Simulation summary

Calculations on a Pb_Si center in Pd5 Si1 (Cmcm, #63) (1 in 6) with r2SCAN meta-GGA yield a ΔE_sub of 2.2 eV. Calculations on a neutral In_Pt center (site 3 of 4) in In2 Pt9 Zn1 (P4/mmm, #123) (24-atom cell, from the pure elements) with HSE06 hybrid DFT (remark: doubtful: it includes the strain energy of another functional's geometry) yield a formation enthalpy of -0.3 eV. With DFT-LDA, we obtain for a sheet of V2Sn3S10 (C2/m) (2 layers) a calculated band gap Eg of 0.0 eV. With HISS, we obtain for a La_Sr center in Pt2 Si1 Sr1 (P3₂12, #153) (1 in 9) a DOS within ~0.4 eV of EF of 0.306 states/eV per atom.